{"compound": "interstitial hydrogen in amorphous In₂O₃", "method": "r2SCAN", "remark": "a learned potential made the glass; the activation energy is too high, to judge by measurements", "standard deviation over samples of the long-range migration barrier from the deepest site, charge +1 [eV]": 0.10}
{"compound": "GaAs", "space_group": "No. 216", "system": "ordered alloy with aluminum at a site fraction x = 1/8 on the gallium sublattice, cell formula Ga₇AlAs₈, SG F4̄3m, charge 0, tensile axis [111], other σ_ij = 0", "method": "PBEsol", "remark": "not checked against measurements; earlier instabilities weren't tested", "tensile σ_ideal (first true-stress peak) [GPa]": 13.0, "engineering tensile strain at peak stress [%]": 16.2, "change in ideal tensile strength relative to the pure host [%]": 0.8}
{"compound": "AlZrNi₂", "space_group": "No. 225", "system": "DFT-r2SCAN optimised crystal structure", "method": "r²SCAN + spin-orbit coupling", "remark": "the lattice has imaginary phonons at 295 K in one or more functionals", "ρλ at constant λ [×10⁻¹⁶ Ω m²]": 9.66}
{"compound": "the gas-phase dissociative electron attachment e⁻ + MoO2Cl2(SMe2) → MoOCl2(SMe2)⁻ + O", "method": "ωB97M-V//ωB97X-D3(BJ)", "remark": "not checked against measurements", "thermodynamic energy threshold E_thr at 0 K [eV]": 3.56}
{"compound": "decomposition of adsorbed Si(CH₃)₂ to adsorbed SiCH₃ and adsorbed CH₃ on the Mo(110) surface", "method": "harmonic transition-state theory on optB88-vdW//rev-vdW-DF2", "remark": "the same calculation in rev-vdW-DF2 missed its lab check on barriers", "log10(k_1/s⁻¹), forward step, T = 200 °C": 10.2, "log10(k_1/s⁻¹), forward step, T = 300 °C": 10.6, "log10(k_1/s⁻¹), forward step, T = 400 °C": 10.9, "log10 k_b (s⁻¹ per site, unit coverages) at 300 °C": 3.0}
{"compound": "polar o-phase (Pca21) ZrO₂ containing uncompensated O vacancies at a site concentration of 4.69%", "system": "Zr₃₂O₆₁ cell at its equilibrium lattice parameters", "method": "r²SCAN+rVV10", "remark": "not checked against measurements", "tr(ε^S)/3 (static, relative)": 25.0, "mean optical dielectric constant": 5.75, "long-axis (a) static dielectric constant, strain-clamped": 22.0, "ε_22^S (static)": 26.5, "ε_cc(0) at fixed strain, c being the polar axis": 26.4}
{"compound": "N-for-O substitution in amorphous In-Zn oxide with 1 In to every 2 Zn", "system": "O site originally coordinated by two Zn at 1.96 and 2.03 Å and two In at 2.06 and 2.46 Å", "method": "HSE06 (relaxed in HSE06)", "remark": "a learned potential made the glass; not checked against measurements, and a related check on crystals missed; one site in one model", "(0/−) thermodynamic transition level below the conduction band edge [eV]": 0.69, "(0/−) thermodynamic transition level above the valence band edge [eV]": 1.33}
{"compound": "atomic H adsorbed on Ir(111) precovered with 1.9 (MeCp) per nm²", "system": "A = 1.61 nm²", "method": "optB88-vdW//rev-vdW-DF2", "remark": "the same calculation in rev-vdW-DF2 missed its lab check on clean surfaces", "formation energy with H₂(g) as the reference state [eV]": -0.41}
{"compound": "4H-SiC", "system": "vacancy-fluorine pair (v_Si–F_C), C_h–Si_k site pair, total magnetization 1 μ_B (q = 0) and 0 μ_B (q = -1)", "method": "HSE06", "remark": "the carrier changes its orbital on the way; such barriers missed their lab check, and real ones can be far lower", "classical barrier for electron capture at charge state 0 (configuration-coordinate diagram) [eV]": 0.31, "Marcus barrier for conduction-band electron capture by the 0 charge state [eV]": 0.36, "Marcus activation energy for hole capture by the defect in charge state -1 [eV]": 1.86}
{"compound": "In-Ga-Zn oxide (amorphous, 1:1:4 metal atomic ratio)", "system": "O atom (neighbours Ga at 1.83 Å (which has 3 O), Ga at 1.88 Å (4 O), Zn at 2.09 Å (4 O); 2.86 Å from the defect) at an O vacancy (charge +1; the missing O was bonded to 1 Ga and 2 Zn; nearest metals Ga at 1.7 Å, Zn at 1.9 Å, Zn at 2.8 Å, Ga at 3.3 Å and Zn at 3.4 Å)", "method": "LAK on r²SCAN geometries", "remark": "a learned potential made the glass; this form is never the stable one in HSE06", "spin-up minus spin-down s-electron count in the atomic PAW sphere [electrons]": 0.005, "p contribution to the atom's net spin in its projector augmented-wave (PAW) sphere [electrons]": 0.086}
{"compound": "amorphous SiBCN with 8 at.% H (Si₂₈B₂₄N₅₄C₈H₁₀ model)", "system": "one HF molecule, at rest in the lowest-energy site of one cell, centered 2.08 Å from the nearest atom of the pristine glass, shortest contact H–N 1.63 Å", "method": "r²SCAN+rVV10", "remark": "the glass is a bond-switching model; for the intact gas, which may also react with the glass", "highest harmonic vibrational wavenumber of the guest in the rigid glass [1/cm]": 2850, "2nd highest harmonic eigenfrequency of the guest with the glass immobilised [1/cm]": 980, "3rd highest harmonic frequency of the guest (host atoms fixed) [1/cm]": 910, "ω_harm of the guest (4th highest mode, fixed host) [1/cm]": 220, "ω_harm of the guest (5th highest mode, fixed host) [1/cm]": 120, "ω_harm of the guest (6th highest mode, fixed host) [1/cm]": 70}
{"compound": "amorphous InGaZnO4", "system": "O atom (bonded to 2 Ga and 1 Zn; 2.80 Å from the defect) at an O vacancy holding two H (charge 0; as two H on metals; the missing O was bonded to 1 Ga and 3 Zn; nearest metals Zn at 1.7 Å, Zn at 1.9 Å, Zn at 2.5 Å, Ga at 3.1 Å and In at 3.4 Å)", "method": "HSE06 on r²SCAN geometries", "remark": "such values missed their lab check; a learned potential made the glass", "oxygen-17 quadrupolar coupling C_Q [MHz]": 3.41}
{"compound": "dissociative electron attachment to gas-phase Zn(SiH₃)₂ forming SiH₃⁻ and Zn(SiH₃)", "method": "PBE0-D3(BJ)//ωB97X-D3(BJ)", "remark": "not checked against measurements", "thermodynamic energy threshold E_thr at 0 K [eV]": 1.43}
{"compound": "In-Ga-Zn oxide (amorphous, 1:4:1 metal atomic ratio)", "system": "In atom (with a share of the trapped electrons; neighbours O at 2.03, 2.21, 2.52 and 2.55 Å; nearest metal Ga at 2.59 Å; 2.82 Å from the defect) at an O vacancy holding one H (charge -1; as H on metal; the missing O was bonded to 3 Ga; nearest metals Ga at 1.8 Å, Ga at 2.0 Å, Ga at 2.3 Å, In at 2.8 Å and Ga at 2.9 Å)", "method": "r2SCAN", "remark": "a learned potential made the glass; metals trap two of the electrons, and in HSE06 such forms are almost never as stable as charge +1; includes a lasting rearrangement of the glass", "number of s electrons gained within the atom's sphere on introducing the defect": 0.23}
{"compound": "wurtzite Al₀.₇₅Y₀.₂₅N(0001) film sandwiched between Ta-terminated TaN(111) electrodes under short-circuit conditions", "system": "monodomain film with 8 cation planes and abrupt contacts, minority cation ordered in zigzag chains, mismatch taken up by straining the rocksalt TaN, contact at the tail end of P", "method": "r²SCAN+rVV10", "remark": "not checked against measurements; the electrode is strained by up to 7.8%; an electrode reconstructed", "distance between the film's outermost cation plane and the first electrode plane [Å]": 2.63, "out-of-plane buckling of the electrode's atomic layer adjacent to the film [Å]": 0.05, "Bader charge per unit area of the electrode half nearer the interface [e/nm²]": 3.49, "average net Bader charge of the outermost N in the film [e]": -2.11, "signed distance from the film's outermost cation plane to its outermost nitrogen atom (outward positive) [Å]": 0.69}
{"compound": "amorphous In-Ga-Zn oxide (In:Ga:Zn = 2:1:1)", "system": "In atom (bonded to 5 O; 3.42 Å from the defect) at interstitial H (charge +1; as a hydroxyl; nearest metals Ga at 2.5 Å, In at 2.6 Å, In at 2.6 Å, Zn at 2.8 Å and In at 2.9 Å)", "method": "HSE06 on r²SCAN geometries", "remark": "such values missed their lab check, which had only other elements; a learned potential made the glass", "nuclear quadrupole interaction constant C_Q(¹¹⁵In) [MHz]": -188}
{"compound": "BaZrO₃ with the perovskite structure", "system": "film with 0% equibiaxial strain in the (001) plane, I4/mcm symmetry, axes a_pc ≤ b_pc, monodomain, cell fully clamped, 0 K", "method": "r²SCAN+rVV10 with PBEsol's Born charges and ε∞", "remark": "not checked against measurements; its symmetry isn't settled", "directionally averaged static relative permittivity ε_r": 48.9, "static ε_r perpendicular to the film surface": 48.3, "static κ along the a axis": 49.2, "static relative permittivity along the b axis": 49.2, "static dielectric tensor component ε_cc": 48.3}
{"compound": "(202̄5)[12̄10] symmetric tilt grain boundary in hcp Re", "method": "r2SCAN", "remark": "not checked against measurements", "ideal work of cleavage of the bulk crystal on the GB planes [J m-2]": 7.04}
{"compound": "reaction Rh(MeCp)(chd)* → Rh(chd)* + (MeCp)* on Rh(111)", "system": "chd: 1,3-cyclohexadiene", "method": "r²SCAN+rVV10//rev-vdW-DF2", "remark": "this method puts whole depositions too far uphill; the slab's lower magnetic state isn't used", "reaction energy at infinite separation of the adsorbed species [eV]": -2.26}
{"compound": "tetragonal (P42/nmc) ZrO2 with Se on 6.25% of the anion sites", "system": "Zr₃₂O₆₀Se₄ cell at its equilibrium lattice parameters", "method": "r2SCAN", "remark": "not checked against measurements; the tetragonal cell is distorted, and is tetragonal only on average", "shortest axis of the pseudocubic unit cell [Å]": 5.192, "intermediate pseudocubic lattice constant [Å]": 5.217, "longest pseudocubic lattice parameter [Å]": 5.391}
{"compound": "orthorhombic Hf0.5Zr0.5O2(100) on amorphous SiO2", "system": "Hf atom (bonded to 6 O at 2.11 to 2.34 Å; 2.0 Å from the defect's centre; 4.0 Å into the orthorhombic Hf0.5Zr0.5O2 from the interface) at an O vacancy (charge 0; 3.0 Å into the orthorhombic Hf0.5Zr0.5O2 from the interface) in a stack", "method": "HSE06 ΔSCF", "remark": "atoms' shifts narrowly missed their lab check; one small model of the interface; the alloy is an ordered stand-in; the frozen core made Hf's shifts 21% too large in test molecules", "Hf 4f CLS vs. the same atom with the defect absent [eV]": -0.57}
{"compound": "reaction Al(CH3CH(CH2)CH3)2(EtCp)* → Al(CH3CH(CH2)CH3)(EtCp)* + CH3CH(CH2)CH3* on Al-terminated RuAl(100)", "method": "rev-vdW-DF2", "remark": "this method puts whole depositions too far uphill", "reaction energy at infinite separation of the adsorbed species [eV]": -0.02}
{"compound": "appearance of Cl⁺ from gaseous RuCl₃(OH) under electron impact (co-products: RuCl₂(OH) + 2 e⁻)", "method": "PBE0-D3(BJ)//ωB97X-D3(BJ)", "remark": "not checked against measurements; a ground state's spin is unsure", "thermodynamic energy threshold E_thr at 0 K [eV]": 15.48}
{"compound": "tetragonal (P42/nmc) Hf0.5Zr0.5O2 with Si on 6.25% of the cation sites", "system": "clamped to the polar phase's (001) plane at 0% biaxial strain, in its own lowest orientation, one quasi-random Hf15Zr15Si2O64 cell", "method": "HSE06 on r²SCAN+rVV10 geometries", "remark": "not checked against measurements; the tetragonal cell is distorted, and is tetragonal only on average", "computed bandgap (counting any defect levels) [eV]": 5.9}